Calculated properties

PET-OMat-S (machine-learned potential) run on Y₂CrFeIn [Pmmm], superlattice with a 1 + 1 repeat finished: bulk modulus K = 59 GPa
PET-OMat-S (machine-learned potential) run on Sr₄RhAu [P4/mmm], superlattice with a 1 + 1 repeat finished: bulk modulus K = 28 GPa
PET-OMat-S (machine-learned potential) run on Cr4AsP [P4/nmm], 2 + 2 superlattice (remark: not the ground state) finished: bulk modulus K = 136 GPa
GGA-PBEsol run on FeCoRuGe [P3m1], 3 + 3 superlattice finished: bulk modulus K = 223 GPa
PET-OMat-S (machine-learned potential) run on Cu₂TlInSe₄ [P222₁], superlattice with a 2 + 2 repeat finished: bulk modulus K = 50 GPa
PET-OMat-S (machine-learned potential) run on BeMgCdSSe₂ [Pmm2], superlattice with a 1 + 1 repeat finished: bulk modulus K = 56 GPa
WC run on bct Sn [I4/mmm] finished: bulk modulus K = 51 GPa [observed: bulk modulus 56.65 GPa (body-centered tetragonal, high-pressure phase, extrapolated to zero pressure, diamond anvil XRD)]
PET-OMat-S (machine-learned potential) run on GdIr3C [Pm-3m] finished: bulk modulus K = 230 GPa